Computed values

Task: estimate the HSE06 result for VPtGa (I4mm).
Answer: electronic density of states near the Fermi level (within about 0.4 eV) 0.584 states/eV per atom

Q: What does r2SCAN+rVV10 give for substitutional nickel on the platinum site (Ni_Pt) in PdPtSn (#189) (1 in 9)?
A: The electronic density of states near the Fermi level (within about 0.4 eV) is 0.286 states/eV per atom.

Task: estimate the r2SCAN+SOC result for Hf5Te4 (I4/m).
Answer: electronic density of states near the Fermi level (within about 0.4 eV) 0.555 states/eV per atom

Q: What does optPBE-vdW give for VCo₃ (#221)?
A: The electronic density of states near the Fermi level (within about 0.4 eV) is 1.056 states/eV per atom.

Task: estimate the PBEsol result for a neutral Co vacancy (site 3 of 3) in IrCo6Pt (Pmmm) (32-atom cell).
Answer: electronic density of states near the Fermi level (within about 0.4 eV) 1.263 states/eV per atom, spin polarization ratio near the Fermi energy -39.61 %, total spin magnetic moment of the cell 40.78 Bohr magnetons and highest spin magnetic moment among all atomic sites 1.805 Bohr magnetons

Q: What does LDA give for Li₂AuSn₂ (#70)?
A: The electronic density of states near the Fermi level (within about 0.4 eV) is 0.257 states/eV per atom.

Task: estimate the HSE06 result for Al substituting for Fe (next to 3 Fe and 5 Si) in Fe2Si (P-3m1) (1 in 24).
Answer: electronic density of states near the Fermi level (within about 0.4 eV) 0.329 states/eV per atom, spin polarization ratio near the Fermi energy -28.47 %, total spin magnetic moment of the cell 52.02 Bohr magnetons and highest spin magnetic moment among all atomic sites 3.012 Bohr magnetons

Q: What does BLYP give for neutral tantalum on the iridium site (Ta_Ir) in TaIrSi (#62) (24-atom cell)?
A: The electronic density of states near the Fermi level (within about 0.4 eV) is 0.422 states/eV per atom.

Task: estimate the r²SCAN result for a neutral germanium vacancy (V_Ge) (site 1 of 2) in Mn₂FeGe₃ (#65) (36-atom cell).
Answer: electronic density of states near the Fermi level (within about 0.4 eV) 0.416 states/eV per atom, spin polarization ratio near the Fermi energy -17.42 % and highest spin magnetic moment among all atomic sites 2.803 Bohr magnetons

Q: What does r²SCAN give for a neutral zinc vacancy (V_Zn) in Ag₆ZnGa (#123) (32-atom cell)?
A: The electronic density of states near the Fermi level (within about 0.4 eV) is 0.285 states/eV per atom.

Q: What does r²SCAN give for substitutional titanium on the iron site (Ti_Fe) in Fe₂B (#140) (1 in 16) (remark: doubtful)?
A: The electronic density of states near the Fermi level (within about 0.4 eV) is 0.494 states/eV per atom, the spin polarization ratio near the Fermi energy is -36.38 %, the total spin magnetic moment of the cell is 32.43 Bohr magnetons and the highest spin magnetic moment among all atomic sites is 2.574 Bohr magnetons.

Task: estimate the r²SCAN result for Pb substituting for Sn in V3Sn (P4/mmm) (1 in 8).
Answer: electronic density of states near the Fermi level (within about 0.4 eV) 0.871 states/eV per atom